Computed values

compound, space group, method, highest polar LO phonon frequency [1/cm]
InO, I4/mmm, r2SCAN meta-GGA, 523
ReNa3O5, "P3121, no. 152", r2SCAN meta-GGA, 894
alpha-lithium gallate, -, r2SCAN meta-GGA, 681
NaH2PO4·2H2O, "P212121, no. 19", r2SCAN meta-GGA, 3721
HfBa2O4, "I4/mmm, no. 139", r2SCAN meta-GGA, 640
FeY2SbO7, "Imma, no. 74", r2SCAN+U and HSE06, 778
MgCd2O3, Cmc21, r2SCAN meta-GGA, 601
Bi2BaO4, "C2/m, no. 12", r2SCAN and r2SCAN+rVV10, 673